Calculated properties

TmCr4Al8 (#139)
functional: DFT-r2SCAN
energy of formation: -0.30 eV/atom

MgAl2SiN4 (#121)
functional: DFT-r2SCAN
energy of formation: -1.46 eV/atom

Ga2SiO4F2 (#62)
functional: DFT-HSE06
energy of formation: -2.52 eV/atom

InGe2SbTe5 (P3m1)
functional: r2SCAN+rVV10
energy of formation: -0.14 eV/atom

Mn3Sn2Ge (P6/mmm)
functional: DFT-r2SCAN
energy of formation: -0.02 eV/atom

Ba2GeAs2 (#14)
functional: r2SCAN+rVV10
energy of formation: -1.11 eV/atom

Sc5Mo2 (#139)
functional: DFT-r2SCAN
energy of formation: 0.05 eV/atom

Ho2Rh6B (#225)
functional: DFT-r2SCAN
energy of formation: -0.82 eV/atom

LaMg4Ag2 (#136)
functional: DFT-r2SCAN
energy of formation: -0.22 eV/atom

Ba2Cu2S3 (C2/m)
functional: DFT-HSE06
energy of formation: -1.40 eV/atom

Ba4Nb3O12 (#186)
functional: DFT-r2SCAN
energy of formation: -3.04 eV/atom

Mg2Ir2Ge (#71)
functional: DFT-r2SCAN
energy of formation: -0.47 eV/atom

Mg6CdZnO8 (#123)
functional: DFT-r2SCAN
energy of formation: -2.51 eV/atom

CdInPSe (#31)
functional: r2SCAN+rVV10
energy of formation: -0.53 eV/atom

ZnNiF6 (#148)
functional: DFT-r2SCAN
energy of formation: -2.05 eV/atom

Ca(SH)I (#186)
functional: r2SCAN+rVV10
energy of formation: -1.36 eV/atom

Ti3Cu3O (Fd-3m)
functional: DFT-r2SCAN
energy of formation: -0.92 eV/atom

ScSb3Te6 (#11)
functional: HSE06+D3
energy of formation: -0.39 eV/atom

Zr9Pt11 (I4/m)
functional: DFT-r2SCAN
energy of formation: -1.10 eV/atom

Li2SrSiO4 (#152)
functional: DFT-r2SCAN
energy of formation: -2.90 eV/atom

NbNiAs2 (#62)
functional: DFT-r2SCAN
energy of formation: -0.55 eV/atom

CsCd2I5 (P21/m)
functional: r2SCAN+rVV10
energy of formation: -0.94 eV/atom

stannite Cu2ZnGeS4 (I-42m)
functional: r2SCANh
energy of formation: -0.60 eV/atom

KTbZnO3 (#63)
functional: DFT-r2SCAN
energy of formation: -2.45 eV/atom

Al2Te3 (#9)
functional: DFT-r2SCAN
energy of formation: -0.55 eV/atom
lab value: Al2Te3 (phase not stated): formation enthalpy = -78 kcal/mol, or -0.676 eV/atom (298 K, combustion microbomb calorimetry)

Sr7GeN6 (#60)
functional: DFT-r2SCAN
energy of formation: -0.76 eV/atom

K2SO4 (#11), no spin
functional: r2SCAN+rVV10
energy of formation: -2.05 eV/atom
lab value: K2SO4 (arcanite, Pnma): formation enthalpy = -1437.8 kJ/mol (298 K)

Ag2Mg2F7 (#227)
functional: DFT-r2SCAN
energy of formation: -2.65 eV/atom

cubic Zn3N2
functional: DFT-HSE06
energy of formation: 0.06 eV/atom
lab value: formation enthalpy = -22.18 kJ/mol (298 K)

YNiC2 (#38)
functional: DFT-r2SCAN
energy of formation: -0.43 eV/atom

Mg6AlO8 (#225)
functional: r2SCAN+rVV10
energy of formation: -2.90 eV/atom

Y2AuSe (#63)
functional: DFT-r2SCAN
energy of formation: -1.50 eV/atom